Calculated properties

* perovskite BaTiO3:La,Al (4 La_Ba + 4 Al_Ti per 8 f.u.), SQS (one configuration), zero-stress relaxation, space group Cc: PBEsol (remark: not checked against measurements) lowest Γ-point optical phonon frequency (40-atom cell, no LO-TO splitting) 42 cm^-1, highest Γ-point optical phonon frequency (40-atom cell, without LO-TO splitting) 804 cm^-1
* perovskite KTaO3, (110) film at -2% biaxial strain, space group Amm2: PBEsol (remark: not checked against measurements) lowest Γ-point optical phonon frequency (20-atom cell, no LO-TO splitting) 33 cm^-1, highest Γ-point optical phonon frequency (20-atom cell, without LO-TO splitting) 966 cm^-1
* perovskite SrHfO3 supercell of 8 formula units with 1 Sr replaced by Bi and another 1 by Na, lowest in energy of the arrangements tried, cell shape and volume relaxed, space group P1: PBEsol (remark: not checked against measurements; functionals give different space groups) lowest Γ-point optical phonon frequency (40-atom cell, no LO-TO splitting) 27 cm^-1, highest Γ-point optical phonon frequency (40-atom cell, without LO-TO splitting) 808 cm^-1
* perovskite CaTiO3 supercell of 8 formula units with 1 Ca replaced by Bi and another 1 by Na, lowest in energy of the configurations tested, no applied stress, space group Pm: PBEsol (remark: not checked against measurements) lowest Γ-point optical phonon frequency (40-atom cell, no LO-TO splitting) 61 cm^-1, highest Γ-point optical phonon frequency (40-atom cell, without LO-TO splitting) 798 cm^-1